DFT results

Within r²SCAN, cubic Mo3As in No. 223 (lattice fixed to that of Nb3As) is found to have an average nearest-neighbor distance of 2.638 Å and an average distance from the Mo site to its 14 nearest neighbors of 2.978 Å.
Within vdW-DF-cx, cubic Rb2AuBr in No. 225 is found to have a lowest ω_opt(Γ) (< 0 if imaginary) of 61.74 cm⁻¹.